## Ba2TiAs3 (Cmcm)
HSE06 results
sizes of the largest moments within atomic spheres (Ti): 0.21 μB